Mg3Zn8Sn (space group P3m1) was studied in DFT-LDA, where its density of states within about 0.4 eV of the Fermi energy equals 0.289 states/eV per atom.